DFT results

formula  symmetry  system  functional  incompressibility [GPa]  lab value
Y2Ni3S2  R-3m  -  MACE-MPA-0 (machine-learned potential)  75  -
NaInO2 (sodium indate)  R-3m  ε_biax = +3.6% in the (0001) plane  GGA-PBEsol  79  -
SnAu2Y  Fm-3m  -  PET-OMAD-S (machine-learned potential)  96  -
RuMo2W  Fm-3m  -  PET-OMAD-S (machine-learned potential)  279  -
B2 PdCu  Pm-3m  -  PET-OMat-S (machine-learned potential)  151  -
KBr  Pm-3m  -  GGA-PBEsol  18  bulk modulus = 17 GPa (CsCl structure, high-pressure phase, equation-of-state fit extrapolated to zero pressure, high-pressure X-ray diffraction)
W2TaMo  P4/mmm  -  EAM (force field)  265  -
B3As2Sb  I-4m2  -  PET-OMAD-S (machine-learned potential)  120  -
AlSb (aluminium antimonide)  F-43m  -  GGA-PBEsol  54  bulk modulus = 58 GPa (zincblende)
ScHfB4  Pmmm  -  PET-OMAD-S (machine-learned potential)  204  -
zinc-blende CdTe  F-43m  -1% biaxial strain in the (110) plane  GGA-PBEsol  44  unstrained CdTe (F-43m): bulk modulus = 42.1 GPa
α-zirconium  P63/mmc  -  GGA-PBE  94  bulk modulus = 89 GPa